First-principles data

formula	symmetry	functional	result
monoclinic Zn3OF4	No. 9	DFT-r2SCAN	K0 104 GPa
rhombohedral PbMnIn2I6	No. 146	r2SCAN+U+rVV10 shifted to the HSE06 gap	direct absorption onset at α = 1 μm⁻¹ 2.82 eV; calculated blueshift of the absorption onset from the bandgap 0.13 eV; direct absorption onset at α = 10 μm⁻¹ 3.28 eV; 589 nm absorption coefficient due to k-conserving transitions 0.00 per μm; maximum theoretical PV efficiency for a 0.5-micrometer-thick absorber (direct absorption only) 6.4 %
tetragonal Ca2Pd3Ga4Sn	No. 115	DFT-r2SCAN	ΔHf -0.66 eV per atom
orthorhombic La2Zn3Sn	No. 69	DFT-r2SCAN	La 5d orbital occupancy per atom 2.5; band center ε_5d − EF of occupied La states -1.86 eV; La 4f orbital occupancy per atom 0.1; band center ε_4f − EF of occupied La states -1.37 eV; Zn 3d orbital occupancy per atom 9.9; band center ε_3d − EF of occupied Zn states -7.35 eV
orthorhombic BaBr2·H2O	No. 62	DFT-r2SCAN	∂Eg/∂p 122 meV/GPa; calculated dE_g/d ln V -3.20 eV; calculated direct-gap volume deformation potential aV -3.20 eV; incompressibility K 26.1 GPa
monoclinic Pa5S6	No. 12	DFT-r2SCAN	total DOS at the Fermi energy calculated with SOC 1.20 per eV per atom
orthorhombic La2Pt3Zn	No. 69	DFT-r2SCAN	cell volume per atom 22.6 Å³/atom
cubic BaMg3Rh	No. 221	DFT-r2SCAN	unscreened plasma energy of the conduction electrons 4.07 eV; energy of the lowest-lying plasmon 9.46 eV; solar energy absorption of an opaque layer 54 %; visible light transmission (VLT) through a 10 nm film 32 %; average interband contribution to Im(ε) in the 800–2500 nm range 5.9